Computed values

At the DD-PBE0 on HSE06 geometries level, a tantalum substitutional on hafnium in baddeleyite-type HfO2 (charge -1, spin 1, about C1 symmetry, nucleus: Hf with 7 O at 2.04 to 2.26 Å, 3.39 Å from the atom with the most spin) (remark: hardly checked against measurements for such a metal; the isotropic part lacks core polarization) shows a ¹⁷⁷Hf isotropic hyperfine parameter a_iso of 6.24 MHz and a ¹⁷⁷Hf anisotropic hyperfine parameter b (A∥ = a + 2b) of -0.13 MHz.